DFT results

We ran RPBE on rescaled r²SCAN geometries on C bound to the Si vacancy in Ni2Si (space group Pnma, No. 62) (C next to 6 Ni) (remark: not checked against measurements) and found that its interstitial C–vacancy binding energy without zero-point correction (positive = attractive) is 1.11 eV and its C–vacancy binding energy (relative to interstitial C, positive for attraction, with r2SCAN ZPE correction) is 1.16 eV.

When an oxygen interstitial paired with a fluorine interstitial in diamond cubic Si (space group Fd-3m, No. 227) (charge +1, C1 but nearly Cs symmetry, local vibrational mode: the 2nd highest of 3) is calculated with r²SCAN, the fraction of the mode's kinetic energy on a Si atom 1.61 Å from the defect's O atom is 0.35, the fraction of the mode's kinetic energy on a Si atom 1.66 Å from the defect's O atom is 0.33, the proportion of the vibrational mode's kinetic energy localised on the oxygen of the defect is 0.28, the proportion of the vibrational mode's kinetic energy localised on the fluorine of the defect is 0.03 and the angle of the mode eigenvector to a ⟨111⟩ axis at the defect's oxygen atom is 5 °.

We ran LAK on r²SCAN geometries on an In atom (bonded to 5 O at 2.04 to 2.37 Å) in non-crystalline InGaZnO4 formed by cooling at 3 kelvin per picosecond (defect-free, quenched sample 1) (remark: such values missed their lab check, which had only other elements; a learned potential made the glass) and found that its ¹¹⁵In nuclear quadrupole coupling constant (C_Q) is -315 MHz.

When fluorine incorporated in place of oxygen in an amorphous oxide of In, Ga and Zn in the atomic ratio 1:4:1 (at an O site originally bonded to Ga at 1.85 Å, Ga at 1.90 Å, Ga at 2.13 Å, Zn at 2.20 Å, Fermi level at the conduction band minimum, against ½F2 and ½O2) is calculated with HSE06 (remark: a learned potential made the glass; not checked against measurements; one site in one model), the energy of formation for charge state +1 is -0.47 eV and the energy of formation for charge state -1 is 0.82 eV.

We ran r²SCAN on Co at the Σ13 (320)[001] symmetric tilt grain boundary in fcc Cu (substituting for Cu 1.3 Å from the boundary plane, one solute atom per 0.69 nm²) (remark: this method missed its lab check) and found that its impurity segregation energy with respect to the substitutional position in bulk Cu (negative = attractive) is 0.02 eV.

We ran r²SCAN+rVV10//rev-vdW-DF2 on splitting of chemisorbed CH3CH2CH2 into adsorbed CH3CHCH2 and a hydrogen adatom on Si-terminated NiSi2(111) (remark: the same calculation in rev-vdW-DF2 missed its lab check) and found that its activation energy (Ea) relative to the adsorbed reactant state is 1.64 eV.

We ran B2GP-PLYP-D3(BJ)//ωB97X-D3(BJ) on the gas-phase dissociative ionization e⁻ + YCl3(CO) → YCl2(CO)⁺ + Cl + 2 e⁻ (remark: not checked against measurements) and found that its 0 K thermochemical threshold energy is 11.61 eV.

When WF6 adsorbed on bare α-quartz SiO2(0001), closed by siloxane bridges (coverage 0.70 per nm², intact) is calculated with r²SCAN+rVV10, the shortest adsorbate-surface W(ads)···O(surf) contact (non-bonded) is 3.66 Å and the largest W-F bond length change upon adsorption is 0.003 Å.

We ran r²SCAN+rVV10 on the reaction Si2H6(g) → Si2H5* + H* (dissociative adsorption) at the two atoms of one dimer (bare Si and bare Si) on clean (001)-oriented Si0.25Ge0.75 surface with a 2×1 surface unit cell (2.51 nm² cell) (remark: one random arrangement of the alloy) and found that its zero-point energy correction to the activation energy from the adsorbed state is -0.02 eV, its difference in zero-point energy between the transition state and the separated reactants is 0.01 eV, its change in the pre-reaction adsorption energy on including ZPE is 0.03 eV and its ZPE correction to the reaction energy, separated reactants → product is 0.03 eV.

We ran HSE06 on r²SCAN geometries on a Zn atom (bonded to 4 O; 3.62 Å from the defect) at interstitial H (charge -1; as a hydroxyl; nearest metals Ga at 2.5 Å, Ga at 2.6 Å, Ga at 2.6 Å, In at 2.7 Å and Ga at 3.4 Å) in non-crystalline In–Ga–Zn oxide with [In]:[Ga]:[Zn] = 1:2:1 (remark: such values missed their lab check; a learned potential made the glass; metals trap two of the electrons, and in HSE06 such forms are almost never as stable as charge +1; includes a lasting rearrangement of the glass; the sign means little, as η is near 1) and found that its ⁶⁷Zn quadrupole coupling C_Q (eQV_zz/h) is -20.4 MHz.

We ran r²SCAN+rVV10 on HfO2:Ti (Pca2₁, Ti on 6.25% of cation sites) ((111) film at +2% biaxial strain, one quasi-random Hf30Ti2O64 cell, uniform polarization reversal with oxygen crossing the cation planes, through Pbcm) (remark: this method missed its lab check; real films switch at far lower fields) and found that its intrinsic switching field from the maximum slope of the energy path, forward is 16.6 MV/cm and its Ec (intrinsic, max. path slope, backward) is 17.4 MV/cm.

When the zirconium vacancy in ordered Hf0.5Zr0.5O2 (space group Pc, No. 7) (polar orthorhombic phase, Hf and Zr in alternate (001) planes, charge -1, spin 1/2, about C1 symmetry, nucleus: O with 2 Hf at 2.15 to 2.22 Å and 2 Zr at 2.16 to 2.32 Å, 2.48 Å from the atom with the most spin) is calculated with PBEsol on HSE06 geometries (remark: the state is in doubt), the a_iso(¹⁷O) is -1.09 MHz, the electron–nuclear dipolar coupling constant T for ¹⁷O (A∥ = A_iso + 2T) is -5.27 MHz, the quadrupolar coupling constant χ of oxygen-17 is -1.00 MHz and the local spin population from Voronoi analysis is 0.032 electrons.